First-principles data

Calculations on ordered Sn-for-Ge substitution (1 per 8 Ge sites) in germanium in Fd$\bar{3}$m (P$\bar{4}$3m Ge$_{7}$Sn cell, zero net charge, [111] tensile loading, transverse and shear stresses relaxed) with PBEsol (remark: not checked against measurements; earlier instabilities weren't tested) yield an ideal tensile strength (ITS, first local maximum in true stress) of 12.0 GPa, a critical engineering strain ε$_{c}$ at peak tensile stress of 17.5 % and a relative change in ideal tensile strength (ITS) compared with the undoped material of -12.0 %.
Calculations on titanium in P6$_{3}$/mmc (tensile axis ∥ [0001], all other σ$_{ij}$ = 0) with r2SCAN (remark: this method missed its lab check; in r2SCAN the structure is unstable, or nearly so, even before it's strained; another distortion may set in much earlier; sensitive to the electronic smearing; earlier instabilities weren't tested) yield an ideal tensile strength (ITS, first local maximum in true stress) of 25.5 GPa and a ratio of theoretical strength to Young's modulus (σ$_{th}$/E) of 0.163.
Calculations on the (10-12)[1-210] symmetric tilt grain boundary in hcp Ru (pulled perpendicular to the grain boundary at fixed cross-section and 0 K, 32-site bicrystal cell, 2.7 Å across at minimum, grains 13 Å thick, energy cutoff of 450 eV) with r2SCAN (remark: not checked against measurements; usually a few % past an instability) yield a theoretical tensile strength from the maximum of the normal stress–strain curve of 37.2 GPa.
Calculations on O solute occupying an interstice in the Σ3 (111)/[1$\bar{1}$0] symmetric tilt GB of bcc Mo (O boundary coverage Γ = 1/(0.17 nm²), extension normal to the boundary at 0 K with the in-plane lattice clamped, bicrystal with 30 sites, least width 4.5 Å and 14 Å between adjacent boundaries) with PBEsol (remark: not checked against measurements; usually a few % past an instability) yield a theoretical tensile strength from the maximum of the normal stress–strain curve of 24.4 GPa.
Calculations on substitutional Ga at the Σ5(210)[001] symmetric tilt grain boundary in fcc Al (Ga boundary coverage Γ = 1/(0.18 nm²), extension normal to the boundary at 0 K with the in-plane lattice clamped, bicrystal with 32 sites, least width 4.0 Å and 15 Å between adjacent boundaries) with r2SCAN (remark: not checked against measurements; usually a few % past an instability) yield a theoretical tensile strength from the maximum of the normal stress–strain curve of 8.3 GPa.
Calculations on gallium oxide in C2/m (isostructural with β-Ga2O3, a > c > b, 104° between a and c, [001] tensile strain under uniaxial stress conditions) with PBEsol (remark: the same calculation in r2SCAN missed its lab check; the functionals may not fail in the same way) yield an ideal tensile strength (ITS, first local maximum in true stress) of 12.2 GPa.
Calculations on copper in Fm$\bar{3}$m (tensile axis [100], superimposed isotropic tension held at 2 GPa, remaining stresses relaxed, with the hydrostatically expanded crystal as the stress and strain reference) with RPBE (remark: not checked against measurements; in r2SCAN an instability sets in before the peak) yield an ideal tensile strength (ITS, first local maximum in true stress) of 19.6 GPa and a critical engineering strain ε$_{c}$ at peak tensile stress of 35 %.
With HSE06 on r2SCAN geometries, we obtain for ordered Y-for-Al substitution (1 per 8 Al sites) in aluminum nitride in P6$_{3}$mc (wurtzite-type, uncharged Al$_{7}$YN$_{8}$ cell in space group P3m1, [0001] tensile loading with all other stresses relaxed to zero) (remark: not checked against measurements; earlier instabilities weren't tested) an ideal tensile strength estimated at the r2SCAN peak strain of 30.2 GPa.
With RPBE, we obtain for lithium niobate in R3c (LiNbO$_{3}$-type, uniaxial tension along [0001], other stress components relaxed) (remark: the same calculation in r2SCAN missed its lab check; in r2SCAN an instability sets in before the peak) an ideal tensile strength (ITS, first local maximum in true stress) of 17.1 GPa.
With PBEsol, we obtain for gallium nitride in P6$_{3}$mc (WZ phase, relaxed [2$\bar{1}$$\bar{1}$0] tensile test, constant P = −2 GPa, σ and ε referenced to the hydrostatic state) (remark: not checked against measurements) an ideal tensile strength (ITS, first local maximum in true stress) of 36.1 GPa and a critical engineering strain ε$_{c}$ at peak tensile stress of 25 %.
With r2SCAN, we obtain for NiAl in Pm-3m (under a constant hydrostatic pressure of 8 GPa, in tension along [100], other stresses relaxed, stress and strain counted from the hydrostatic state) (remark: not checked against measurements; in r2SCAN an instability sets in before the peak) an ideal tensile strength (ITS, first local maximum in true stress) of 53.7 GPa and a critical engineering strain ε$_{c}$ at peak tensile stress of 62.5 %.
With r2SCAN, we obtain for ordered Be-for-Si substitution (1 per 16 Si sites) in silicon in Fd$\bar{3}$m (F$\bar{4}$3m Si$_{15}$Be cell, zero net charge, [111] tensile loading, transverse and shear stresses relaxed) (remark: not checked against measurements; earlier instabilities weren't tested) an ideal tensile strength (ITS, first local maximum in true stress) of 21.9 GPa, a critical engineering strain ε$_{c}$ at peak tensile stress of 20 % and a relative change in ideal tensile strength (ITS) compared with the undoped material of 2.3 %.
With RPBE, we obtain for titanium disilicide in Fddd (C54-type structure, setting with b < a < c, [001] tensile loading, remaining stresses relaxed to zero) (remark: the same calculation in r2SCAN missed its lab check; in r2SCAN an instability sets in before the peak) an ideal tensile strength (ITS, first local maximum in true stress) of 28.0 GPa.
Calculations on ordered Mg-for-Ga substitution (1 per 8 Ga sites) in gallium arsenide in F$\bar{4}$3m (F$\bar{4}$3m Ga$_{7}$MgAs$_{8}$ cell, zero net charge, [111] tensile loading, transverse and shear stresses relaxed) with r2SCAN (remark: not checked against measurements; earlier instabilities weren't tested) yield an ideal tensile strength (ITS, first local maximum in true stress) of 11.3 GPa, a critical engineering strain ε$_{c}$ at peak tensile stress of 14.4 % and a relative change in ideal tensile strength (ITS) compared with the undoped material of -14.1 %.
With PBEsol, we obtain for Al3Sc in Pm-3m (L12 structure, in tension along [100], other stresses relaxed) (remark: the same calculation in r2SCAN missed its lab check; in r2SCAN an instability sets in before the peak) an ideal tensile strength (ITS, first local maximum in true stress) of 18.4 GPa.
Calculations on TiN in Fm-3m (under a constant hydrostatic pressure of 4 GPa, in tension along [111], other stresses relaxed, stress and strain counted from the hydrostatic state) with PBEsol (remark: not checked against measurements; in r2SCAN an instability sets in before the peak) yield an ideal tensile strength (ITS, first local maximum in true stress) of 114.7 GPa and a critical engineering strain ε$_{c}$ at peak tensile stress of 42.5 %.